First-principles data

SnZrS4, bismuth substitutional on tin in a sheet, 1 in 6 / r2SCAN+D3(BJ)+SOC (remark: doubtful: it includes the strain energy of another functional's geometry) / energy of substitution 1.49 eV
Sr2MgAu4In3 in C222, Pt substituting for Au (site 1 of 3), 1 in 12 / SevenNet-l3i5 (machine-learned potential) / energy of substitution -0.25 eV
indium pyrosilicate (In2Si2O7) in C2/m, tungsten substitutional on silicon, 1 in 6 / HSE06 (remark: doubtful: it includes the strain energy of another functional's geometry) / energy of substitution 5.53 eV
orthorhombic copper metagermanate, phosphorus substitutional on germanium, 1 in 6 / r2SCAN+rVV10 (remark: not the ground state; doubtful) / energy of substitution -1.31 eV